When the reaction H* + H* → H2(g) (recombinative desorption) at two bonded surface atoms (Ga-H and As-H) on otherwise clean Al0.5Ga0.5As(110) (1.36 nm² cell) is calculated with transition-state theory on r2SCAN+rVV10 (remark: this method missed its lab check on barriers; a higher saddle may lie on the way; one random arrangement of the alloy), the common logarithm of the reaction rate constant over the barrier (s⁻¹) at T = 400 °C is 3.3, the common logarithm of the reaction rate constant over the barrier (s⁻¹) at T = 550 °C is 5.1 and the common logarithm of the reaction rate constant over the barrier (s⁻¹) at T = 700 °C is 6.4.

When the oxidation of the Si–H bond in the silicon cluster model Si(SiH3)(OH)2–H by aqueous H2O2 (3 further explicit waters, etchant at 1 mol/L, multistep oxidation) is calculated with ωB97M-V/C-PCM//B3LYP-D4 (remark: this method missed its lab check), the Gibbs free energy of association of the separated reactants into the reactant complex at 25 °C is 19.5 kJ mol⁻¹, the Gibbs free energy change for forming the intermediate adduct from the separated reactants at 25 °C is 80.4 kJ mol⁻¹, the G_rel of TS2 (H–O formation + Si–H scission + O–O scission + H transfer, 25 °C, zero at isolated reactants) is 124.3 kJ mol⁻¹ and the free energy of the product complex with respect to the isolated reactants at 25 °C is -436.7 kJ mol⁻¹.

When gaseous WCpH2 (name: (cyclopentadienyl)dihydridotungsten) is calculated with CCSD(T)//ωB97X-D3(BJ) (remark: not checked against measurements; a ground state's spin is unsure), the ionization energy without geometry relaxation is 7.45 eV, the adiabatic ionisation energy is 6.79 eV, the vertical electron affinity EA_v is 0.95 eV and the EA_adiab is 0.96 eV.

We ran HSE06 ΔSCF on r2SCAN+rVV10 geometries on a Hf atom (bonded to 4 Cl and H) of intact adsorbed HfCl4 on (2×1)-reconstructed Si(100) surface with each dimer atom capped by one H (coverage 0.85 per nm²) (remark: not checked against measurements; less sure, as electrons probably drifted into a level that the hole pulls down; less sure for a transition metal in a compound) and found that its shift in Hf 4f7/2 core ionisation energy relative to hafnium attached to 4 Cl in HfCl4 gas is -1.79 eV.

We ran rev-vdW-DF2 on the bond-breaking step that turns adsorbed CCN into adsorbed C2 plus nitrogen adatom on Al/Sc-terminated Al3Sc(111) (remark: this method missed its lab check; the surface itself rearranges) and found that its Ea from the adsorbed reactant is 0.94 eV.

We ran PBE0-D3(BJ)//ωB97X-D3(BJ) on the gas-phase dissociative electron attachment e⁻ + TiCp(NMe2)3 → TiCp(NMe2)2 + NMe2⁻ (remark: not checked against measurements) and found that its thermochemical onset at 0 K is 2.22 eV.

When Fe on Al's site in α-Al2O3 (R-3c) is calculated with HSE06 (remark: this method missed its lab check on levels), the PL band width W(300 K) for hole capture by the -1 state is 0.76 eV.

We ran PBEsol on V3B2 (P4/mbm) (remark: not checked against measurements) and found that its spin-summed Fermi surface area is 23.4 Å⁻², its vF (Fermi-surface average) is 4.54 ×10⁵ m/s and its electronic density of states at the Fermi energy, N(EF) is 0.328 states/(eV atom).

We ran optB88-vdW on rev-vdW-DF2 geometries on an ordered monolayer of the phosphonic acid C7H9O3P (R-PO(OH)2 → RPO3H* + H*, R = benzyl, H* on a surface anion) on bare (111) surface of Cu2O (4.84 molecules per nm², 3 per cell) (remark: not checked against measurements; a non-stoichiometric surface may be more stable; not every molecule is bonded to the surface; protons moved, so the layer isn't quite the equation's product; includes a rearrangement of the surface) and found that its SAM formation energy per molecule vs the unfunctionalized surface and gas-phase precursor (negative if exothermic) is -2.49 eV.

We ran r2SCAN + T-matrix and Boltzmann transport on nitrogen vacancies in c-BN (charge +3, no free-carrier scattering, 1e20 defects/cm³) (remark: this method missed its lab check on dopants that give free carriers; the defect's scattering is probably a little low; a lower structure may have been missed; this charge state may not be the stable one) and found that its phonon thermal conductivity at 200 K is 620 W/(m·K), its phonon thermal conductivity at 400 K is 259 W/(m·K) and its phonon thermal conductivity at 600 K is 205 W/(m·K).

When Ca on Si's site in 3C-SiC (F-43m) is calculated with HSE06, the dNN(Ca–C) at q = +1 is 2.25 Å, the Δr(Ca) from the lattice site, q = +1 is 0.01 Å, the dNN(Ca–C) at q = 0 is 2.24 Å, the Δr(Ca) from the lattice site, q = 0 is 0.18 Å, the dNN(Ca–C) at q = -1 is 2.22 Å and the Δr(Ca) from the lattice site, q = -1 is 0.16 Å.

We ran HSE06 on interstitial O in amorphous In-Ga-O with an In/Ga atomic ratio of 1/1 (at a site where it rests at charge 0 as a peroxide ion, with O bonded to Ga at 1.95 Å, and O bonded to Ga at 1.92 Å, Ga at 1.96 Å) (remark: a learned potential made the glass; not checked against measurements, and a related check on crystals missed; a single hole may be bound too weakly; one site in one model) and found that its U_eff is -0.19 eV.